Formula; Symmetry; Case; Theory; Remark; Result
SrB₄S₇; Pmn2₁, no. 31; -; r²SCAN; -; E_f -0.83 eV/atom
Sr₂MnO₆H₆; P2₁/c, no. 14; -; r2SCAN+U; -; "phonon free energy at 50 K 153 meV/atom; phonon free energy at 100 K 151 meV/atom; phonon free energy at 200 K 143 meV/atom; phonon free energy at 298 K 128 meV/atom; phonon free energy at 600 K 51 meV/atom; phonon free energy at 1000 K -97 meV/atom"
monoclinic wolframite-type copper tungstate; P2/c, no. 13; -; r²SCAN; -; absolute value of the spin moment μS at the Cu site (SOC included) 0.68 μB
Cu₂SiSe₃; Cmc2₁, no. 36; T = 300 K; r²SCAN; -; "frequency ω at which the normalized cumulative κL reaches 50% 30 cm^-1; frequency ω at which the normalized cumulative κL reaches 90% 60 cm^-1"
AlMgCe₃S₇; P6₃, no. 173; T = 600 K; r²SCAN; -; "cubic force at classical thermal amplitudes (% of harmonic) 25; percentage of the inverse lifetime of heat-carrying phonons due to four-phonon collisions 9; 100 × κC/(κP + κC) 28"
SrMg2As2; P-3m1; holes; HSE06 + spin-orbit coupling; -; "thermoelectric power at 300 K and a carrier density of 1e+18 cm⁻³ 475 uV/K; thermoelectric power at 300 K and a carrier density of 1e+19 cm⁻³ 281 uV/K; thermoelectric power at 300 K and a carrier density of 1e+20 cm⁻³ 114 uV/K; thermoelectric power at 300 K and a carrier density of 1e+21 cm⁻³ 41 uV/K"
orthorhombic NiMnSi; -; -; r²SCAN; -; "rms atomic displacement of manganese per Cartesian direction at 0 K 0.041 Å; rms atomic displacement of nickel per Cartesian direction at 0 K 0.039 Å; rms atomic displacement of silicon per Cartesian direction at 0 K 0.045 Å"
SrMg2NiF8; Cmmm; -; r2SCAN+U; "has imaginary modes; without LO-TO splitting"; maximum zone-center phonon frequency (no LO-TO splitting) 520 cm^-1
NiV3S6; P-1; -; r²SCAN; -; volume per atom 16.7 A^3/atom
NiSeO₂; P1, no. 1; T = 300 K; r2SCAN+U; -; "frequency below which phonons contribute 50% of κL in 100 nm grains 53 cm^-1; frequency below which phonons contribute 90% of κL in 100 nm grains 150 cm^-1"
PdCaTeO₆; P3̄1c, no. 163; valence-band holes; r2SCAN + spin-orbit coupling; The holes are so heavy that they may hop rather than move in bands, which the calculation assumes; "thermoelectric power at 600 K and a carrier density of 1e+18 cm⁻³ 826 uV/K; thermoelectric power at 600 K and a carrier density of 1e+19 cm⁻³ 628 uV/K; thermoelectric power at 600 K and a carrier density of 1e+20 cm⁻³ 430 uV/K; thermoelectric power at 600 K and a carrier density of 1e+21 cm⁻³ 233 uV/K"
VMn₂Se₆; C2/m, no. 12; -; r2SCAN+rVV10; -; "high-frequency edge of the phonon DOS 293 cm^-1; centroid of the phonon DOS 161 cm^-1; Debye temperature from the first moment of the phonon density of states 309 K; width of the widest forbidden frequency range between phonon bands 0 cm^-1; phonon zero-point energy EZP 30.0 meV/atom; specific heat cv at 298 K 0.334 kJ/(kg K)"
CdBeGe₂As₄; I4̄, no. 82; conduction-band electrons; HSE06 + spin-orbit coupling; -; "thermoelectric power at 300 K and a carrier density of 1e+18 cm⁻³ -363 uV/K; thermoelectric power at 300 K and a carrier density of 1e+19 cm⁻³ -180 uV/K; thermoelectric power at 300 K and a carrier density of 1e+20 cm⁻³ -62 uV/K"
K₃TiO₄F₃; Cmcm, no. 63; -; r²SCAN; -; Ps 0.0 μC cm⁻²
CoAg₃F₆; P2₁/c, no. 14; -; r2SCAN+U and HSE06; -; highest infrared-active longitudinal optical mode frequency 552 cm^-1
TeSe₅; C2, no. 5; valence-band holes; HSE06 + spin-orbit coupling; -; "thermoelectric power at 300 K and a carrier density of 1e+18 cm⁻³ 579 uV/K; thermoelectric power at 300 K and a carrier density of 1e+19 cm⁻³ 384 uV/K; thermoelectric power at 300 K and a carrier density of 1e+20 cm⁻³ 205 uV/K; thermoelectric power at 300 K and a carrier density of 1e+21 cm⁻³ 50 uV/K"